Computed values

With rev-vdW-DF2, we obtain for *NH₃ → *NH₂ + *H on the Al/Co-terminated CoAl(110) facet (remark: this method missed its lab check) an activation energy from the adsorbed reactant of 0.92 eV and an energy of the activated complex relative to the reactant in the gas phase of -0.03 eV.
Calculations on the reaction Ru(tmm)(CO)3 → Ru(tmm)(CO)2* + CO* (Ru(tmm)(CO)3 = tricarbonyl(trimethylenemethane)ruthenium) at a full inhibitor layer of aniline (bound by aniline → C6H6N* + H*; 4.5 per nm²) on bare (001) face of TiSi₂ in the C54 structure (Strukturbericht notation) (at a gas pressure of 10 Pa, in a 1.57 nm² simulation cell) with transition-state theory on r2SCAN+rVV10 (remark: not checked against measurements; from a constrained structure, not a true saddle; the final products' energy is unknown; the inhibitors move aside, over an unknown barrier; the slab has a lower form; with estimated vibrations) yield a log10 of the net rate per site in s⁻¹ at 150 °C, ignoring competing reactions of -51.2, a log10 of the net rate per site in s⁻¹ at 250 °C, ignoring competing reactions of -41.8 and a log10 of the net rate per site in s⁻¹ at 350 °C, ignoring competing reactions of -35.5.
Calculations on an isolated neutral O–Se atom pair (lowest-energy state found, with respect to the isolated atoms) with scalar-relativistic ωB97M-V (remark: not checked against measurements) yield an interaction potential at an internuclear distance of 0.15 Å of 9132.6 eV, an interaction potential at an internuclear distance of 0.2 Å of 5241.6 eV, an interaction potential at an internuclear distance of 0.25 Å of 3359.5 eV, an interaction potential at an internuclear distance of 0.3 Å of 2248.5 eV, an interaction potential at an internuclear distance of 0.35 Å of 1526.6 eV and an interaction potential at an internuclear distance of 0.4 Å of 1065.4 eV.
With r2SCAN+rVV10, we obtain for a free-standing (101) film of 5 cation layers cut from polar orthorhombic (Pca21) HfO2 (polar axis c, bare) (remark: not checked against measurements; it may have no barrier to the lower form; only metastable) a layer-averaged bond length for cation layer 1 (layer 1 at the positive polar face) of 1.999 Å, a layer-averaged bond length for cation layer 2 (layer 1 at the positive polar face) of 2.104 Å, a layer-averaged bond length for cation layer 3 (layer 1 at the positive polar face) of 2.121 Å, a layer-averaged bond length for cation layer 4 (layer 1 at the positive polar face) of 2.121 Å and a layer-averaged bond length for cation layer 5 (layer 1 at the positive polar face) of 2.061 Å.
Calculations on Zr-for-W substitution in a freestanding 2H-phase WSe₂ monolayer with dielectric-dependent range-separated hybrid r2SCAN yield a ground-state charge for electron chemical potential at midgap of -1 e, a highest accessible stable charge state q of 1 e and a most negative thermodynamically stable charge of -2 e.
Calculations on polar orthorhombic (Pca21) ZrO2 with Fe on 12.5% of the cation sites and compensating vacancies on 3.12% of the O sites (stress-free, one quasi-random Zr28Fe4O62 cell) with hybrid DFT (HSE06) (remark: the polar phase is strongly distorted) yield an orientationally averaged static dielectric constant, clamped cell of 26.7, a static dielectric constant for E ∥ a (long axis), clamped cell of 21.1, a clamped static relative permittivity along b of 27.2 and an εcc(0) at fixed strain, c being the polar axis of 31.7.
Calculations on Y- and Nb-codoped o-HfO₂ (Pca2₁), Y at 6.25% and Nb at 6.25% of the cation sublattice (zero stress, one Hf₂₈Y₂Nb₂O₆₄ SQS supercell, coherent switching path through the t-phase) with r2SCAN+rVV10 (remark: not checked against measurements) yield a ferroelectric switching energy barrier of 66.7 meV per formula unit, an energy offset of the reversed-polarization state from the starting state, without dopant migration of -3.1 meV per formula unit and a c-axis spontaneous polarization, half the polarization change on switching of 53.8 μC cm⁻².
With rev-vdW-DF2 on r2SCAN+rVV10 geometries, we obtain for the reaction Mg-O + H2O → Mg-OH + H-O of one molecule with one Mg-O bond in a-CaMgSi₂O₆ (at one 1.91 Å bond picked as typical, with the attacked Mg bonded to 4 O, and the leaving O to 1 Si, 1 Mg and 1 Ca at angles of 98° and 142° to the bond) (remark: not checked against measurements; a learned potential made the glass; other bonds change too; the search is unsure in glasses with a metal) an insertion energy of the intact molecule from the gas phase to a site beside the bond in the empty glass of 0.28 eV.